Computed values

Crystal & Symmetry & Case & Method & Result \\
\hline
bare rutile-type TiO₂(110) & - & recoil ejection of Ti from the surface, T = 0 K, cell area A = 1.15 nm², outward recoil ⊥ surface, Ti bound to 5 substrate O atoms, height −1.44 Å relative to the topmost atom & r²SCAN & mean length of its Ti-O bonds to the surface before the kick 1.91 Å; Bader charge on the kicked Ti atom before the kick 2.24 e; average net atomic charge (Bader) per O atom bonded to it before the recoil is applied -1.16 e \\
α-Al2O3 & R-3c & C on Al's site next to Ge on Al's site, charge +1, spin 1/2, about C3 symmetry, nucleus: Al with 6 O at 1.79 to 2.16 Å, 3.14 Å from the atom with the most spin, mean of 3 alike & DD-PBE0 on HSE06 geometries & e²qQ/h of ²⁷Al 6.90 MHz; spin density integrated over the atom's Voronoi cell 0.007 electrons \\